Computed values

With DFT (PBEsol), we obtain for rhombohedral GeSi6C [R3m] (+2.4% [1-100] uniaxial strain, lateral dimensions fixed) (remark: without LO-TO splitting) a top zone-centre optical mode of 726 cm⁻¹.

Calculations on Fe5Ga [Cmmm] with DFT-LDA (remark: doubtful: it includes the strain energy of another functional's geometry) yield a ΔHf of 0.01 eV atom⁻¹.

With GAM, we obtain for monoclinic Fr2Ag3I2Br3 [C2/m] (remark: doubtful) a hole effective mass (harmonic mean over directions) of 1.918 mₑ.

Calculations on Ni2TaAl3 [Cmmm] with r2SCAN meta-GGA yield a DOS within ~0.2 eV of EF of 0.503 states/eV per atom.

Calculations on orthorhombic In3SbTe2 [Immm] with r2SCAN meta-GGA yield a V/N of 29.4 Å³/atom.

Calculations on tetragonal ScFeGa5 [P4/mmm] with DFT (PBEsol) yield a softest optical mode frequency at q = 0 (negative if unstable) of 98.16 cm⁻¹.

Calculations on orthorhombic NbCoMo4 [Cmm2] (+0.8% isotropic strain within the (001) plane) with r2SCAN meta-GGA yield a V/N of 15.2 Å³/atom.

Calculations on CrO [P42/mmc] with OFR2 (remark: not the ground state) yield a calculated E_gap of 0.00 eV.